Computed values

| Compound | Space group | Case | Method | Result |
|---|---|---|---|---|
| LaCu2InO4 | P-3m1 | (11-20) surface, 9.0 Å film | HSE12s+SOC | calculated bandgap 1.95 eV |
| MoSeTe7W3 | P3m1 | I dopant on a Te site (site 3 of 7), on 1 of 21 sublattice sites | HSE | calculated largest eigenvalue gap in the neighborhood of the Fermi level 0.988 eV; calculated gap between the highest occupied and lowest unoccupied levels 0.000 eV |